TaZnAl4 (space group Pmmm, orthorhombic) was studied in DFT (r2SCAN), where its ratio of absorption cross-section to particle volume for a small sphere suspended in water at wavelengths of 400 to 700 nm equals 8.2 μm²/μm³ and its ratio of absorption cross-section to particle volume for a small sphere suspended in water at wavelengths of 700 to 1350 nm equals 3.3 μm²/μm³.

LaIrSiH (space group P4/nmm, tetragonal) was studied in DFT (r2SCAN), where its ratio of absorption cross-section to particle volume for a small sphere suspended in water at wavelengths of 400 to 700 nm equals 15 μm²/μm³ and its ratio of absorption cross-section to particle volume for a small sphere suspended in water at wavelengths of 700 to 1350 nm equals 6.2 μm²/μm³.

Hf6RuAs2 (space group P-62m, hexagonal) was studied in DFT (r2SCAN), where its unscreened free-electron (Drude) plasma energy equals 3.33 eV, its minimum unscreened ħω_p over polarizations equals 2.08 eV, its energy of the lowest-lying plasmon equals 19.18 eV, its negative of the ratio of the real to the imaginary part of the permittivity at 633 nm equals 0.05, its solar absorptance of an opaque sample equals 43 % and its T_vis of a 10 nm film equals 23 %.

BiScSbO6 (space group P-31c) was studied in DFT (r2SCAN), where its bulk modulus K equals 148 GPa.

ScMg2Rh (space group P4mm, tetragonal) was studied in DFT (r2SCAN), where its Vzz(Sc) equals 1.10 ×10²¹ V/m², its ηQ(Sc) equals 0.00, its Sc quadrupolar coupling constant CQ (absolute value) equals 5.87 MHz, its position of the highest-frequency peak in the scandium NQR spectrum equals 1.26 MHz, its Vzz(Rh) equals 0.51 ×10²¹ V/m² and its ηQ(Rh) equals 0.00.

Sc2NiSn2 (space group C2/m, monoclinic) was studied in DFT (r2SCAN), where its shortest Ni–Sn bond length equals 2.50 Å, its shortest Sc–Ni bond length equals 2.93 Å and its shortest Sc–Sn bond length equals 2.94 Å.

Within DFT (r2SCAN), Na4PrPu3S8 (space group R-3m) is found to have an effective mass of electrons of 8.40 m₀.

La3MgAg4 (space group P4/mmm, tetragonal) was studied in DFT (r2SCAN), where its unscreened free-electron (Drude) plasma energy equals 3.42 eV, its minimum unscreened ħω_p over polarizations equals 3.23 eV, its energy of the lowest-lying plasmon equals 10.73 eV, its negative of the ratio of the real to the imaginary part of the permittivity at 633 nm equals 0.40, its solar absorptance of an opaque sample equals 38 % and its T_vis of a 10 nm film equals 34 %.

VNi15In4 (space group P4/mmm, tetragonal) was studied in DFT (r2SCAN), where its N(EF) equals 0.59 per eV per atom.

Within DFT (r2SCAN), YbPd2Ge2 (space group I4/mmm, tetragonal) is found to have an unscreened plasma frequency of 4.50 eV, a √⟨v_F²⟩ of 4.15 ×10⁵ m/s, a figure of merit ρ0λ of 11.1 ×10⁻¹⁶ Ω m², a minimum unscreened plasma frequency of 4.45 eV, a maximum Drude plasma frequency of 4.59 eV and a product of resistivity and electron mean free path along the most favourable axis of 10.9 ×10⁻¹⁶ Ω m².

Within DFT (r2SCAN), ScFeB4 (space group Pbam, orthorhombic) is found to have a Sc 3d orbital occupancy per atom of 1.8, a scandium 3d band centre (filled states only, Fermi level at zero) of -3.75 eV, a Fe 3d orbital occupancy per atom of 6.8, an iron 3d band centre (filled states only, Fermi level at zero) of -2.32 eV, a B 2p orbital occupancy per atom of 2.6 and a boron 2p band centre (filled states only, Fermi level at zero) of -5.09 eV.

Within DFT (r2SCAN), TaVMo (space group P4/nmm, tetragonal) is found to have a computed energy gap including spin-orbit interaction of 0.00 eV.

Hf4CoNiAs2 (space group Pm, monoclinic) was studied in DFT (r2SCAN), where its total DOS at the Fermi energy calculated with SOC equals 0.45 per eV per atom.

RbCaBiBr6 (space group P312, trigonal) was studied in r2SCAN+rVV10, where its Ca quadrupolar coupling constant CQ (absolute value) equals 0.067 MHz, its position of the highest-frequency peak in the calcium NQR spectrum equals 0.014 MHz, its Vzz(Bi) equals -0.80 ×10²¹ V/m², its ηQ(Bi) equals 0.00, its Bi quadrupolar coupling constant CQ (absolute value) equals 8.17 MHz and its position of the highest-frequency peak in the bismuth NQR spectrum equals 1.36 MHz.

Within DFT (r2SCAN), Nb4Rh3Pt2 (space group C2/m, monoclinic) is found to have a computed energy gap including spin-orbit interaction of 0.00 eV.

AgBiO(SeO4) (space group C2/c, monoclinic) was studied in DFT (r2SCAN), where its formation enthalpy equals -0.7 eV/atom.